DFT results

Q: What does r2SCAN give for Au3LuO6 (space group C2/m, No. 12)?
A: The formation energy is -1.0 eV/atom.